Calculated properties

Calculations on the gas-phase reaction GaH2Ph → GaH + C6H6 with PBE0-D3(BJ) (remark: not checked against measurements) yield an enthalpy of reaction at 298 K of 63.8 kJ mol⁻¹ and a ΔS(298 K, 1 bar) for the reaction of 121 J/(mol K).
Calculations on the gas-phase reaction SiHMe(OEt)2 → SiHMe(OH)(OEt) + C2H4 with CCSD(T)//PBE0-D3(BJ) (remark: not checked against measurements) yield an enthalpy of reaction at 298 K of 51.8 kJ mol⁻¹.